First-principles data

SnZnCd (space group P$\bar{6}$m2), P = 8 GPa; GGA-PBEsol; average DOS within approximately ±0.2 eV of the Fermi level 0.395 states/eV per atom
NiAs-type titanium monoantimonide; GGA-PBEsol; average DOS within approximately ±0.2 eV of the Fermi level 0.931 states/eV per atom
platinum monosilicide (space group P6$_3$mc); r2SCAN meta-GGA; average DOS within approximately ±0.2 eV of the Fermi level 0.309 states/eV per atom; mean Fermi velocity ⟨v$_F$⟩ 9.772 10⁵ m/s; E − E(Pnma) 274.4 meV atom⁻¹
SnGaCu$_6$ (space group Pmm2), ε$_{biax}$ = +1.6% in the (001) plane, all other strains zero; GGA-PBE (remark: doubtful: the k-mesh, or the interpolation on it, may be too coarse); average DOS within approximately ±0.2 eV of the Fermi level 0.293 states/eV per atom
Al$_2$Ga (space group P$\bar{3}$m1); DFT-LDA; average DOS within approximately ±0.2 eV of the Fermi level 0.376 states/eV per atom; mean Fermi velocity ⟨v$_F$⟩ 13.60 10⁵ m/s
VAlC$_2$ (space group P3m1), -2% (0001) biaxial strain; DFT-LDA; average DOS within approximately ±0.2 eV of the Fermi level 0.253 states/eV per atom
C15 TaCo2 (space group Fd-3m); r2SCAN meta-GGA; average DOS within approximately ±0.2 eV of the Fermi level 0.763 states/eV per atom; degree of spin polarisation around E$_F$ 22.74 %; largest atomic spin magnetic moment 1.436 Bohr magnetons
rutile vanadium(IV) oxide (space group P4$_2$/mnm); LAK; average DOS within approximately ±0.2 eV of the Fermi level 0.427 states/eV per atom; degree of spin polarisation around E$_F$ 100 %; largest atomic spin magnetic moment 1.116 Bohr magnetons
GeNbCSn (space group Pmm2), at 4.5 GPa; rev-vdW-DF2; average DOS within approximately ±0.2 eV of the Fermi level 0.550 states/eV per atom; mean Fermi velocity ⟨v$_F$⟩ 4.249 10⁵ m/s
NbMnSi (space group P-62m); LAK; average DOS within approximately ±0.2 eV of the Fermi level 0.651 states/eV per atom; degree of spin polarisation around E$_F$ -3.42 %; largest atomic spin magnetic moment 3.157 Bohr magnetons
Nb$_3$VN$_4$ (space group R$\bar{3}$m); GGA-PBE; average DOS within approximately ±0.2 eV of the Fermi level 0.586 states/eV per atom
SbGa4P3As2 (space group R3m); GGA-PBEsol; average DOS within approximately ±0.2 eV of the Fermi level 0.240 states/eV per atom
GaInSeTe (space group P4/mmm); r2SCAN meta-GGA; average DOS within approximately ±0.2 eV of the Fermi level 0.315 states/eV per atom; mean Fermi velocity ⟨v$_F$⟩ 9.470 10⁵ m/s
zinc-blende niobium(III) nitride; DFT-LDA; average DOS within approximately ±0.2 eV of the Fermi level 0.641 states/eV per atom; mean Fermi velocity ⟨v$_F$⟩ 3.959 10⁵ m/s
IrSrPb$_2$O$_6$ (space group Fm$\bar{3}$m); r2SCAN+rVV10; average DOS within approximately ±0.2 eV of the Fermi level 0.591 states/eV per atom
InBP$_2$ (space group R3m), with the lattice vectors of GaBP$_2$; GGA-PBE; average DOS within approximately ±0.2 eV of the Fermi level 0.102 states/eV per atom
bcc gold; AM05; average DOS within approximately ±0.2 eV of the Fermi level 0.275 states/eV per atom; mean Fermi velocity ⟨v$_F$⟩ 14.32 10⁵ m/s; single-crystal elastic constant C11 171.4 GPa; single-crystal elastic constant C12 173.1 GPa; single-crystal elastic constant C44 88.71 GPa
Rb4Sb3Br3 (space group Cm); GGA-PBE; average DOS within approximately ±0.2 eV of the Fermi level 0.511 states/eV per atom
β′-ZnAg, -1% [111] uniaxial strain; r2SCAN meta-GGA; average DOS within approximately ±0.2 eV of the Fermi level 0.234 states/eV per atom; mean Fermi velocity ⟨v$_F$⟩ 15.22 10⁵ m/s; elastic strain energy 0.717 meV atom⁻¹; uniaxial stress (+ tensile, − compressive) -1.527 GPa
Mo2Ru3 (space group P-3m1), at 2.5 GPa; GGA-PBE; average DOS within approximately ±0.2 eV of the Fermi level 0.979 states/eV per atom
Zr$_2$TaN$_3$ (space group I4/mmm); r2SCAN meta-GGA; average DOS within approximately ±0.2 eV of the Fermi level 0.351 states/eV per atom
AuPdTi$_2$ (space group Pmm2), +1.5% [001] uniaxial strain; GGA-PBE; average DOS within approximately ±0.2 eV of the Fermi level 1.121 states/eV per atom; mean Fermi velocity ⟨v$_F$⟩ 2.657 10⁵ m/s; elastic strain energy 1.901 meV atom⁻¹; uniaxial stress (+ tensile, − compressive) 2.470 GPa
cupric selenide (space group Fm$\bar{3}$m); SCAN; average DOS within approximately ±0.2 eV of the Fermi level 0.506 states/eV per atom; mean Fermi velocity ⟨v$_F$⟩ 8.413 10⁵ m/s
MoWVSi$_6$ (space group Fmm2), [100]–[010] shear strain: +2.25%; r2SCAN meta-GGA; average DOS within approximately ±0.2 eV of the Fermi level 0.318 states/eV per atom